According to rSCAN, TaPt₄S₆Se₄ (P3m1, No. 156) (remark: doubtful: it includes the strain energy of another functional's geometry) has a heat of formation of -0.54 eV per atom.
At the rVV10 level, zinc-blende ZnS (F-43m) shows a heat of formation of -0.92 eV per atom. In the lab, it shows a formation enthalpy of -206 kJ/mol (zincblende, 298.15 K).
According to DFT (PBEsol), BaMoSe₃ (P6₃/mmc, No. 194) has a heat of formation of -1.03 eV per atom.
At the MACE-MPA-0 (machine-learned potential) level, Cu₄Pd₃Sn₃ (P3m1, No. 156) shows a heat of formation of -0.02 eV per atom.
According to DFT (PBEsol), ZrWCrC (P6̄m2, No. 187) has a heat of formation of 0.02 eV per atom.
At the TM level, Sc2CrAg (P4/mmm) (remark: doubtful: it includes the strain energy of another functional's geometry) shows a heat of formation of 0.05 eV per atom.
According to r2SCAN+rVV10, BaSb4O6 (P4/mmm) (remark: doubtful: it includes the strain energy of another functional's geometry) has a heat of formation of -1.45 eV per atom.
According to r2SCAN meta-GGA, L10-ordered FeAu has a heat of formation of 0.11 eV per atom.
According to DFT (PBEsol), Pb₄MgS₂Se₃ (R3̄m, No. 166) has a heat of formation of -0.67 eV per atom.
At the MACE-MPA-0 (machine-learned potential) level, PuSb (P4/mmm) shows a heat of formation of -0.69 eV per atom. In the lab, PuSb (Fm-3m) shows a formation enthalpy of -0.77732 eV/atom (298 K).
According to HSE06 hybrid DFT, Hf₂ZrN₂ (R3m, No. 160) (remark: doubtful: it includes the strain energy of another functional's geometry) has a heat of formation of -1.61 eV per atom.
According to PET-MAD-S 1.6 (machine-learned potential), ordered Fr₄Hf₀.₅Zr₀.₅Te₄ (Amm2, No. 38) has a heat of formation of -1.18 eV per atom.
At the PET-OMat-S (machine-learned potential) level, Zr3CoSi3 (C2/m) shows a heat of formation of -0.91 eV per atom.
At the r2SCAN+SOC level, Ca₃Zn₃Cd (Imm2, No. 44) (remark: doubtful: it includes the strain energy of another functional's geometry) shows a heat of formation of -0.26 eV per atom.
At the PET-OMat-S (machine-learned potential) level, Zn3SnSe4 (I-42m) shows a heat of formation of -0.53 eV per atom.
According to DFT (PBEsol), Zr₃Sn (I4̄, No. 82) has a heat of formation of -0.38 eV per atom.